Ba2PbS3 (space group P-3m1) was studied in TASK, where its average electron effective mass equals 0.51 m0.